Computed values

HISS run on ordered Ba0.5Sr0.5Bi5 (space group C2/m), strained +6.75% in shear between [010] and [100] (remark: doubtful: it relaxed to a cell whose proportions differ from the given one's by over 8%) finished: calculated bandgap energy = 0.00 eV
DSH run on PbBrI (space group P2_1/m), (100) plane strained biaxially by -1% finished: calculated bandgap energy = 3.84 eV
TASK run on Li2Tl2STe3 (space group C2), (001) biaxial strain, ε∥ = +1%, ε⊥ = 0 finished: calculated bandgap energy = 1.37 eV
HSE06+D3(BJ) run on ordered InSe0.75S0.25 (space group R3m), uniaxial strain ∥ [11-20]: -1% finished: calculated bandgap energy = 1.31 eV
HSE06 run on Ca2HgO3 (space group R-3m) (remark: doubtful: two programs disagree under PBEsol) finished: calculated bandgap energy = 3.56 eV
r²SCAN run on CdZn3S3Te (space group P3m1), uniaxial strain ∥ [1-100]: -1.5% finished: calculated bandgap energy = 0.56 eV
vdW-DF-C09 run on Zr2Ir3Al2 (space group R-3m), on the lattice of Zr2Ir3In2 finished: calculated bandgap energy = 0.00 eV
DD-RSH-CAM run on BeCdGeS3O (space group P1), +2% biaxial strain in the (010) plane, other dimensions held finished: calculated bandgap energy = 3.40 eV